DFT results

At the r2SCAN+rVV10 with the gap of HSE06, with independent particles level, ordered Ba₁.₅Sr₁.₅BiN [P6₃/mmc] shows a highest principal long-wave refractive index of 2.99 and an energy of the single oscillator that stands for its dispersion of 3.3 eV.